First-principles data

| Crystal | Symmetry | Case | Functional | Computed band gap [eV] |
|---|---|---|---|---|
| Ru2CuAl3(010) slab | Cmmm | thickness t = 18.7 Å | HSE | 0.00 |
| HgSnBi2 | - | (11-20) surface slab, thickness ≈ 9 Å, indexed as {110} in the underlying cubic cell, Cd substituted for the outermost Hg | GGA-PBEsol | 0.00 |